DFT results

Crystal; Space group; Case; Theory; Remark; Result
AgIn; Pm-3m; -; SCAN; -; "density of states within about 0.2 eV of the Fermi level 0.378 states/eV per atom; mean Fermi velocity 12.45 10⁵ m/s"
Ge3Si3N8; R3; +1.5% uniaxial strain along [0001]; PBEsol; doubtful; hole mass (harmonic mean over directions) 1.321 m_e
Ti₂Co₃Al; P4/mmm; -; LDA; -; net magnetic moment 0.00 μB per atom
Zr₃Ni₄Ge₂Si₂; Immm; -; LDA; -; density of states within about 0.4 eV of the Fermi level 0.414 states/eV per atom
Ag₈Pb; I4/mmm; -; LDA; -; formation energy 0.04 eV per atom
LiLa2FeO6; R-3; -3% biaxial strain in the (11-20) plane, other dimensions held; r2SCAN; "not the ground state; doubtful"; hole mass (harmonic mean over directions) 1.202 m_e
KNaTa2O6; Amm2; -; MACE-MPA-0 (machine-learned potential); -; formation energy -2.81 eV per atom
C₂₂H₁₈O₂; P1̄; under 2 GPa; CHGNet 0.3.0+D3(BJ) (machine-learned potential); doubtful: it relaxed to a cell whose proportions differ from the given one's by over 8%; lowest optical phonon at the zone centre (negative if imaginary) 33.90 cm⁻¹
UCuSn; P6₃/mmc; under biaxial strain of +3% in the (0001) plane; CHGNet 0.3.0 (machine-learned potential); -; volume 20.0 Å³ per atom
PtPd2Cu9; I4/mmm; I4/mmm order with 67% unlike pairs; EAM (force field); -; "shear modulus (Hill average) 38.85 GPa; Young's modulus (Hill average) 104.5 GPa; highest zone-centre vibration of the computed cell 270.6 cm⁻¹; energy relative to the P4/mmm order 7.695 meV/atom; Poisson's ratio (Hill average) 0.345; longitudinal speed of sound in a polycrystal 3.865 km/s"
ZnCd₃SeTe₃; Amm2; -; PET-MAD-S 1.6 (machine-learned potential); -; formation energy -0.63 eV per atom
Si₂H₂Cl₄; P2₁/c; +1.5% strain along the [001] axis, no transverse cell relaxation; HSE06; doubtful; hole mass (harmonic mean over directions) 7.207 m_e
Hf₄Zr₂GaBi₂; Amm2; -; r2SCAN; -; "lattice constant a 3.977 Å; lattice constant b 13.18 Å; lattice constant c 7.630 Å; density 11.50 g/cm³; mean distance to the nearest neighbour 2.850 Å"
TiIn₂AlO₆; R3; under biaxial strain of +2% in the (0001) plane; WC; -; "density of states within about 0.2 eV of the Fermi level 0.434 states/eV per atom; spin polarisation near the Fermi level 86.86 %; largest spin moment on one atom 0.547 μB"
BaZrN₂; R3̄m; under biaxial strain of -0.8% in the (101̄0) plane; r2SCAN; -; "energy relative to the unstrained cell 2.380 meV/atom; mean in-plane stress, positive in tension -2.813 GPa"
Co₄Au₅; I4/mmm; -; SevenNet-0 (machine-learned potential); -; formation energy 0.26 eV per atom